HSE06 predicts that a (11-20) slab of BrCuINa (P3m1) (4.3 Å thick film) has a surface energy of 0.09 J/m2. HISS gives Br substituting for O (site 4 of 4) in TiVO4 (P21/m) (1 in 16) a calculated energy gap between occupied and unoccupied states of 3.373 eV, a total spin moment per cell of 5 μB and a largest local magnetic moment (spin contribution) of 1.574 μB. PBEsol predicts that manganese incorporated on the nickel sublattice in D011 Al3Ni (substitution level 1/8) has a substitutional energy of 1.09 eV. HSE06 gives a neutral titanium interstitial in GeHf2O8Ti (P2) (36-atom supercell) a largest atomic shift in the host crystal of 1.001 Å. PBEsol predicts that BiIn (P4/nmm) has an electronic density of states near the Fermi level (within about 0.4 eV) of 0.344 states/eV per atom. r²SCAN predicts that a (101) slab of Ga3NbZr4 (I4/mcm) (7.0 Å thick film) has a surface energy of 1.91 J/m2. r²SCAN gives platinum incorporated on the silver sublattice (site 6 of 6) in Ag2Cu (P3m1) (substitution level 1/24) a substitutional energy of -0.47 eV. r²SCAN gives a (100) slab of BiO5RbSr2 (Immm) (4.2 Å thick film) a surface energy of 0.66 J/m2. PBEsol gives a (10-10) slab of CoCuSn6 (R-3) (7.0 Å thick film) a nearest-neighbor distance averaged over all atoms of 2.576 Å, a film thickness t from the outermost nuclear positions of 6.276 Å and a shortest interatomic distance of 2.495 Å. r2SCAN+rVV10 predicts that Sn2Te3 (R-3m) has an E_f of -0.24 eV per atom. HSE06 predicts that a (100) slab of AgIn (P21/m) (6.5 Å thick film) (remark: doubtful) has an electronic density of states near the Fermi level (within about 0.2 eV) of 0.449 states/eV per atom. rMS-RPBEl gives AlScZr (I4mm) an electronic density of states near the Fermi level (within about 0.4 eV) of 0.791 states/eV per atom. PET-MAD-S 1.6 (machine-learned potential) gives AuHf2Pd2 (Cmcm) (remark: doubtful) an E_f of -0.70 eV per atom. HSEsol predicts that CdCuY (P-62m) has an electronic density of states near the Fermi level (within about 0.4 eV) of 0.564 states/eV per atom. PBEsol gives BaSrMg2Bi4 (I4mm) an E_f of -0.65 eV per atom. HSE06 predicts that a (110) slab of AuCa2Mg (P4/mmm) (7.6 Å thick film) has a vacuum work function of 2.78 eV. LDA predicts that a neutral vacant arsenic site in AsGeLa4S2 (P2/m) (relative to the pure elements, supercell of 32 atoms) (remark: doubtful: it includes the strain energy of another functional's geometry) has a formation energy E_f of 3.96 eV. r2SCAN+SOC predicts that a neutral vacant copper site in CuGeTi (P63mc) (relative to the pure elements, supercell of 36 atoms) (remark: doubtful: it includes the strain energy of another functional's geometry) has a formation energy E_f of 0.19 eV. r2SCAN+D3(BJ) gives I2O2Sr2Zn (I4/mmm) a volume of 23.3 Å3/atom. HSEsol predicts that the (110) surface of LaYAgZn (F-43m) (12.9 Å film) has a vacuum work function of 3.20 eV. HSEsol predicts that arsenic incorporated on the chromium sublattice in CrIr3 (Pm-3m) (substitution level 1/8) has an electronic density of states near the Fermi level (within about 0.4 eV) of 0.500 states/eV per atom, a degree of spin polarisation around E_F of 38.19 %, a total spin moment per cell of 9.838 μB and a largest local magnetic moment (spin contribution) of 2.907 μB. r2SCANh predicts that nickel incorporated on the lithium sublattice in H3ILiN (P21) (substitution level 1/12) has a calculated maximum gap around the Fermi energy of 2.618 eV, a calculated energy gap between occupied and unoccupied states of 2.618 eV, a total spin moment per cell of 1 μB and a largest local magnetic moment (spin contribution) of 0.937 μB. r2SCAN+D3(BJ) gives Mg4Al3GaS10 (Cm) an E_f of -1.45 eV per atom. vdW-DF2 predicts that Ga2HfMgO6 (R3) has a calculated maximum gap around the Fermi energy of 3.633 eV and a calculated energy gap between occupied and unoccupied states of 3.633 eV.